* rhombohedral MoEuF6 (space group R-3, #148): r2SCAN+U density of states at the Fermi level 0.43 per eV per atom
* tetragonal Rh4TbB4 (space group P4_2/nmc, #137): r2SCAN CIELAB lightness L* 77, CIELAB a* 3, colour coordinate b* -2, CIE 1976 a,b chroma 3
* orthorhombic AlGaCa3 (space group Cmcm, #63): r2SCAN computed VBM–CBM gap 0.0 eV
* orthorhombic FeMgP (space group Pnma, #62): r2SCAN unscreened plasma frequency 2.72 eV, root-mean-square Fermi velocity 3.43 ×10⁵ m/s, resistivity–mean free path product (ρλ) 24.4 ×10⁻¹⁶ Ω m², smallest intraband plasma frequency 2.59 eV, maximum plasma frequency 2.81 eV, figure of merit ρλ along the optimal transport axis 22.4 ×10⁻¹⁶ Ω m²
* CrRh4AgGa2 (space group P4/mmm): r2SCAN EFG Vzz (Cr) -0.13 ×10²¹ V/m², η of the EFG at Cr 0.00, Cr quadrupolar coupling magnitude 0.484 MHz, position of the highest-frequency peak in the chromium NQR spectrum 0.242 MHz, EFG Vzz (Rh) -4.85 ×10²¹ V/m², η of the EFG at Rh 0.60
* orthorhombic SnAu6Sb2 (space group Fdd2, #43), 119Sn Mössbauer spectroscopy: r2SCAN δIS (Sn, rel. to CaSnO3 or SnO2) 2.16 mm/s, Sn quadrupole splitting -1.77 mm/s, EFG Vzz (Sn) 20.4 ×10²¹ V/m², η of the EFG at Sn 0.56
* tetragonal Pd2CoTi3 (space group P4/mmm, #123): r2SCAN d(log moment)/d(log volume) 1.95, bulk modulus 152 GPa
* monoclinic Sc2CeK2Se6 (space group C2/m, #12): r2SCAN+rVV10 cell volume per atom 29 A^3/atom
* CoV2Se4 (space group C2/m): r2SCAN cobalt 3d occupation number per atom 7.5, centre of gravity of the occupied Co 3d states with respect to the top of the valence band -2.75 eV, vanadium 3d occupation number per atom 3.8, centre of gravity of the occupied V 3d states with respect to the top of the valence band -2.07 eV, selenium 4p occupation number per atom 4.6, centre of gravity of the occupied Se 4p states with respect to the top of the valence band -3.57 eV
* C13H17Cl2NO (space group P21): r2SCAN+rVV10 nitrogen 2p occupation number per atom 3.5, centre of gravity of the occupied N 2p states with respect to the top of the valence band -7.06 eV, chlorine 3p occupation number per atom 5.4, centre of gravity of the occupied Cl 3p states with respect to the top of the valence band -1.38 eV
* monoclinic Au3PtIr2La6 (space group C2/m, #12): r2SCAN real part of the dielectric constant at a wavelength of 633 nm -16, Im(ε) at 633 nm 15
* monoclinic C8H15B9O2Ru (space group P2_1, #4): r2SCAN+rVV10 EFG Vzz (Ru) -8.75 ×10²¹ V/m², η of the EFG at Ru 0.68, Ru quadrupolar coupling magnitude 97.4 MHz, position of the highest-frequency peak in the ruthenium NQR spectrum 27.2 MHz
* Na2SrPaF8 (space group I-4m2): r2SCAN net magnetization 0.1 μB/atom
* tetragonal CuPdTiZr (space group P4mm, #99): r2SCAN wavelength of the dip in R(λ) 670 nm, reflectance at the dip minimum 55 %
* monoclinic La3PO3 (space group C2/m, #12): r2SCAN modulus of rigidity 27.4 GPa, Young's modulus (Y) 74.6 GPa, Poisson's ratio σ 0.36, ρ_calc 5.68 g/cc, bulk modulus 87.4 GPa, universal elastic anisotropy (AU) 1.3
* CaFe2Ti2(PO4)6 (space group R3): r2SCAN+U computed lowest direct bandgap 0.49 eV